When Sb4Te3 (space group R-3m) is calculated with DFT (r2SCAN), the bulk modulus B is 27 GPa. We ran SCAN on InOBr (space group Pmmn) and found that its calculated smallest valence-to-conduction band gap at the same k-point is 2.813 eV. We ran DFT (r2SCAN) on the Ta-Mn-Rh compound TaMnRh6 (space group P4/mmm) and found that its a is 5.439 Å, its c is 3.839 Å, its density is 12.48 g/cm^3 and its mean nearest-neighbour distance is 2.713 Å. When barium strontium magnesium silicide (BaSrMg2Si2) (space group P4mm) ([100] axis strained by -3.6%, remaining dimensions unchanged) is calculated with hybrid DFT (HSE06), the N(E) within ~0.2 eV of EF is 0.043 states/eV per atom.